{"compound": "BaNiSi", "space_group": "P4/nmm", "system": "(100) surface plane, d_slab = 4.0 Å", "method": "HSE", "remark": "doubtful: it includes the strain energy of another functional's geometry", "surface energy γ [J/m²]": 0.77}
{"compound": "SnTaO3", "space_group": "C2", "system": "(100) surface plane, d_slab = 7.7 Å", "method": "HSE", "remark": "doubtful: it includes the strain energy of another functional's geometry", "surface energy γ [J/m²]": 0.71}
{"compound": "rutile IrO2", "system": "(101) surface plane, d_slab = 5.2 Å", "method": "LDA", "remark": "doubtful: it includes the strain energy of another functional's geometry", "surface energy γ [J/m²]": 2.14}
{"compound": "ZrTiB4", "space_group": "P6/mmm", "system": "(11-20) surface plane, d_slab = 4.6 Å", "method": "r2SCAN+D3(BJ)", "surface energy γ [J/m²]": 4.06}
{"compound": "SrAu2ZnGa", "space_group": "I-4m2", "system": "(100) surface plane, d_slab = 12.9 Å", "method": "PET-OMat-S (machine-learned potential)", "surface energy γ [J/m²]": 0.69}
{"compound": "Pt2GeSn", "space_group": "Pmmn", "system": "(100) surface plane, d_slab = 7.9 Å", "method": "GGA-PBEsol", "surface energy γ [J/m²]": 1.17}
{"compound": "YS2", "space_group": "P21/c", "system": "(001) surface, 3.9 Å film", "method": "TM", "remark": "doubtful: it includes the strain energy of another functional's geometry", "surface energy γ [J/m²]": 0.59}
{"compound": "RuRh", "space_group": "P-3m1", "system": "(10-11) surface plane, d_slab = 9.0 Å", "method": "HSE", "remark": "doubtful: it includes the strain energy of another functional's geometry", "surface energy γ [J/m²]": 3.16}